{"compound": "Zn5Pd2 (100)", "space_group": "P4/mbm", "system": "8.7 Å thick", "method": "DFT-PBEsol", "surface formation energy [J m⁻²]": 1.34}
{"compound": "Au3In2Bi2", "space_group": "C2/m", "system": "(110) surface, 12.2 Å film", "method": "DFT-r2SCAN", "remark": "doubtful: the cells may differ in a second way, such as a distortion that only some of them made, so their differences needn't come from the stated change", "surface formation energy [J m⁻²]": 0.46}
{"compound": "Al3Zn (110)", "space_group": "P4/mmm", "system": "6.0 Å thick", "method": "DFT-PBEsol", "surface formation energy [J m⁻²]": 1.09}
{"compound": "FeCoAl2", "space_group": "Fm-3m", "system": "(110) surface, 6.0 Å film", "method": "EAM (force field)", "surface formation energy [J m⁻²]": 1.34}
{"compound": "Pt2GeSn", "space_group": "Pmmn", "system": "(100) surface, 11.9 Å film", "method": "optB88-vdW", "surface formation energy [J m⁻²]": 1.05}
{"compound": "LaY4Al2", "space_group": "R-3m", "system": "(10-11) surface, 4.5 Å film", "method": "PET-OMat-S (machine-learned potential)", "surface formation energy [J m⁻²]": 1.17}
{"compound": "Ca2Pt2Pd2P3", "space_group": "I-4m2", "system": "(100) surface, 6.1 Å film", "method": "DFT-HSE06", "remark": "doubtful: it includes the strain energy of another functional's geometry", "surface formation energy [J m⁻²]": 1.29}
{"compound": "NiNb (101)", "space_group": "P4/mmm", "system": "13.2 Å thick", "method": "DFT-HSE06", "remark": "doubtful: it includes the strain energy of another functional's geometry", "surface formation energy [J m⁻²]": 2.39}